| Crystal | Symmetry | Case | Theory | Result |
|---|---|---|---|---|
| YIn₂N₃ | No. 15 | -3% (001) biaxial strain | DFT-r2SCAN | lattice constant a 5.573 Å; lattice constant b 9.826 Å; lattice constant c 5.878 Å; density 7.814 g/cm³; mean distance to the nearest neighbour 2.294 Å; shortest distance from Y to its first shell of neighbours 2.339 Å |
| NaRb₃H₄ | No. 47 | - | DFT-PBE | lattice constant a 4.014 Å; lattice constant b 5.837 Å; lattice constant c 8.234 Å; density 2.439 g/cm³; mean distance to the nearest neighbour 2.784 Å; shortest distance from Rb to its first shell of neighbours 2.806 Å |
| SnMoTe₄ | No. 11 | at p = 1 GPa | PBE+D3(BJ) | lattice constant a 6.692 Å; lattice constant b 3.697 Å; lattice constant c 12.96 Å; density 7.644 g/cm³; mean distance to the nearest neighbour 2.818 Å; shortest distance from Sn to its first shell of neighbours 2.884 Å |
| GeSi4C5 | I-4m2 | +1.6% biaxial strain in the (001) plane | DFT-PBE | lattice constant a 3.178 Å; lattice constant c 21.86 Å; density 3.686 g/cm³; mean distance to the nearest neighbour 1.921 Å; shortest distance from Ge to its first shell of neighbours 1.982 Å; longest distance from Ge to its first shell of neighbours 1.982 Å |
| Li₂Zn₂AlSb | No. 160 | [0001] axis strained uniaxially by -1% | DFT (LDA) | lattice constant a 4.359 Å; lattice constant c 19.06 Å; density 4.660 g/cm³; mean distance to the nearest neighbour 2.614 Å; shortest distance from Li to its first shell of neighbours 2.666 Å; longest distance from Li to its first shell of neighbours 3.283 Å |
| InAl₃As₄ | No. 10 | at p = 2.5 GPa | DFT-r2SCAN | lattice constant a 6.119 Å; lattice constant b 3.763 Å; lattice constant c 6.578 Å; density 5.432 g/cm³; mean distance to the nearest neighbour 2.603 Å; shortest distance from As to its first shell of neighbours 2.545 Å |
| Sc₂AlN₃ | No. 164 | - | DFT-PBEsol | lattice constant a 3.075 Å; lattice constant c 14.95 Å; density 4.311 g/cm³; mean distance to the nearest neighbour 2.153 Å |
| WMoS₂Te₂ | No. 187 | at p = 6 GPa | PBE+D3(BJ) | lattice constant a 3.246 Å; lattice constant c 12.39 Å; density 8.797 g/cm³; mean distance to the nearest neighbour 2.545 Å |